Task: estimate the r²SCAN molecular dynamics result for one impact of a neutral 6.8 eV Xe atom on clean (111)-oriented platinum surface (incident at 45° from the normal, on a line that passes 1.72 Å from Pt at the top and 1.99 Å from Pt at the top, slab at 0 K, depths below the host's highest atom, negative above it) (remark: one trajectory, not a mean).
Answer: kinetic energy of the slab (at 135.2 fs) 1.15 eV, kinetic energy of the slab (at 187.8 fs) 0.88 eV, kinetic energy of the slab (at 237.7 fs) 0.70 eV, kinetic energy of the slab (at 287.2 fs) 0.89 eV, kinetic energy of the slab (at 336.8 fs) 1.11 eV and kinetic energy of the slab (at 380.7 fs) 0.98 eV